Calculated properties

HSE06 (partly with r²SCAN force constants) + T-matrix and Boltzmann transport run on 3C-CSi, Fe-on-C substitution, 1×10²⁰ defects per cm³, +1 charge state, spin 1/2, Fe relaxed to an interstitial-like position next to its vacated site, excluding scattering by free carriers (remark: the same calculation in r2SCAN missed its lab check on dopants that give free carriers; the defect's scattering is probably a little low; leaves out scattering by the defect's spin or reorientation; from a small supercell, whose images affect the defect strongly) finished: mean phonon-defect scattering rate τ⁻¹ at a frequency of 2 THz = 0.95 ns⁻¹, mean phonon-defect scattering rate τ⁻¹ at a frequency of 3 THz = 13 ns⁻¹, mean phonon-defect scattering rate τ⁻¹ at a frequency of 4 THz = 250 ns⁻¹, mean phonon-defect scattering rate τ⁻¹ at a frequency of 6 THz = 170 ns⁻¹, mean phonon-defect scattering rate τ⁻¹ at a frequency of 8 THz = 170 ns⁻¹, mean phonon-defect scattering rate τ⁻¹ at a frequency of 12 THz = 140 ns⁻¹
PBEsol (partly with r²SCAN force constants) + T-matrix and Boltzmann transport run on wurtzite InN (space group P63mc), O-on-N substitution, net charge +1 per defect, number density 1 x 10^20/cm^3, scattering by free charge carriers excluded (remark: the same calculation in r2SCAN missed its lab check on dopants that give free carriers; the defect's scattering is probably a little low; the host's gap nearly or wholly closes in this functional) finished: mean phonon-defect scattering rate τ⁻¹ at a frequency of 0.5 THz = 0.0015 ns⁻¹, mean phonon-defect scattering rate τ⁻¹ at a frequency of 1 THz = 0.033 ns⁻¹, mean phonon-defect scattering rate τ⁻¹ at a frequency of 1.5 THz = 0.22 ns⁻¹, mean phonon-defect scattering rate τ⁻¹ at a frequency of 2 THz = 1.1 ns⁻¹, mean phonon-defect scattering rate τ⁻¹ at a frequency of 3 THz = 8.2 ns⁻¹, mean phonon-defect scattering rate τ⁻¹ at a frequency of 4 THz = 6.1 ns⁻¹
r²SCAN + T-matrix and Boltzmann transport run on bixbyite In2O3, Ti-on-In substitution, indium site of C2 point symmetry, charge q = +1, scattering from mobile carriers omitted, [defect] = 1 × 10²⁶ m⁻³ (remark: this method missed its lab check on dopants that give free carriers; the defect's scattering is probably a little low) finished: mean phonon-defect scattering rate τ⁻¹ at a frequency of 0.5 THz = 0.013 ns⁻¹, mean phonon-defect scattering rate τ⁻¹ at a frequency of 1 THz = 0.21 ns⁻¹, mean phonon-defect scattering rate τ⁻¹ at a frequency of 1.5 THz = 1.1 ns⁻¹, mean phonon-defect scattering rate τ⁻¹ at a frequency of 2 THz = 3.7 ns⁻¹, mean phonon-defect scattering rate τ⁻¹ at a frequency of 3 THz = 23 ns⁻¹, mean phonon-defect scattering rate τ⁻¹ at a frequency of 4 THz = 42 ns⁻¹
HSE06 (partly with r²SCAN force constants) + T-matrix and Boltzmann transport run on zinc-blende InP (space group F-43m), interstitial F atom, net charge -1 per defect, number density 1 x 10^20/cm^3, scattering by free charge carriers excluded (remark: the same calculation in r2SCAN missed its lab check on dopants that give free carriers; the defect's scattering is probably a little low) finished: mean phonon-defect scattering rate τ⁻¹ at a frequency of 0.5 THz = 0.029 ns⁻¹, mean phonon-defect scattering rate τ⁻¹ at a frequency of 1 THz = 0.69 ns⁻¹, mean phonon-defect scattering rate τ⁻¹ at a frequency of 1.5 THz = 6.7 ns⁻¹, mean phonon-defect scattering rate τ⁻¹ at a frequency of 2 THz = 32 ns⁻¹, mean phonon-defect scattering rate τ⁻¹ at a frequency of 3 THz = 26 ns⁻¹
HSE06 (partly with r²SCAN force constants) + T-matrix and Boltzmann transport run on zinc-blende GaAs (space group F-43m), Ge on Ga's site, charge +1, no free-carrier scattering, 1e20 defects/cm³ (remark: the same calculation in r2SCAN missed its lab check on dopants that give free carriers; the defect's scattering is probably a little low) finished: mean phonon-defect scattering rate τ⁻¹ at a frequency of 0.5 THz = 0.00094 ns⁻¹, mean phonon-defect scattering rate τ⁻¹ at a frequency of 1 THz = 0.017 ns⁻¹, mean phonon-defect scattering rate τ⁻¹ at a frequency of 1.5 THz = 0.14 ns⁻¹, mean phonon-defect scattering rate τ⁻¹ at a frequency of 2 THz = 1.9 ns⁻¹, mean phonon-defect scattering rate τ⁻¹ at a frequency of 3 THz = 5.7 ns⁻¹, mean phonon-defect scattering rate τ⁻¹ at a frequency of 4 THz = 0.82 ns⁻¹
PBEsol (partly with r²SCAN force constants) + T-matrix and Boltzmann transport run on diamond cubic Si (space group Fd-3m), interstitial Ag, charge +1, no free-carrier scattering, 1e20 defects/cm³ (remark: the same calculation in r2SCAN missed its lab check on dopants that give free carriers) finished: mean phonon-defect scattering rate τ⁻¹ at a frequency of 1 THz = 1.0 ns⁻¹, mean phonon-defect scattering rate τ⁻¹ at a frequency of 1.5 THz = 19 ns⁻¹, mean phonon-defect scattering rate τ⁻¹ at a frequency of 2 THz = 640 ns⁻¹, mean phonon-defect scattering rate τ⁻¹ at a frequency of 3 THz = 49 ns⁻¹, mean phonon-defect scattering rate τ⁻¹ at a frequency of 4 THz = 74 ns⁻¹, mean phonon-defect scattering rate τ⁻¹ at a frequency of 6 THz = 140 ns⁻¹
HSE06 (partly with r²SCAN force constants) + T-matrix and Boltzmann transport run on wurtzite AlN (space group P63mc), vacancy on the N sublattice, net charge +3 per defect, number density 1 x 10^20/cm^3, scattering by free charge carriers excluded (remark: the same calculation in r2SCAN missed its lab check on dopants that give free carriers; the defect's scattering is probably a little low; a lower structure may have been missed; this charge state may not be the stable one) finished: mean phonon-defect scattering rate τ⁻¹ at a frequency of 2 THz = 1.2 ns⁻¹, mean phonon-defect scattering rate τ⁻¹ at a frequency of 3 THz = 6.7 ns⁻¹, mean phonon-defect scattering rate τ⁻¹ at a frequency of 4 THz = 25 ns⁻¹, mean phonon-defect scattering rate τ⁻¹ at a frequency of 6 THz = 220 ns⁻¹, mean phonon-defect scattering rate τ⁻¹ at a frequency of 8 THz = 190 ns⁻¹, mean phonon-defect scattering rate τ⁻¹ at a frequency of 12 THz = 150 ns⁻¹
r²SCAN + T-matrix and Boltzmann transport run on wurtzite GaN (space group P63mc), Co on Ga's site, charge -1, 3 unpaired electrons, no free-carrier scattering, 1e20 defects/cm³ (remark: this method missed its lab check on dopants that give free carriers; the defect's scattering is probably a little low; leaves out scattering by the defect's spin or reorientation) finished: mean phonon-defect scattering rate τ⁻¹ at a frequency of 1 THz = 0.024 ns⁻¹, mean phonon-defect scattering rate τ⁻¹ at a frequency of 1.5 THz = 0.12 ns⁻¹, mean phonon-defect scattering rate τ⁻¹ at a frequency of 2 THz = 0.37 ns⁻¹, mean phonon-defect scattering rate τ⁻¹ at a frequency of 3 THz = 1.9 ns⁻¹, mean phonon-defect scattering rate τ⁻¹ at a frequency of 4 THz = 8.6 ns⁻¹, mean phonon-defect scattering rate τ⁻¹ at a frequency of 6 THz = 19 ns⁻¹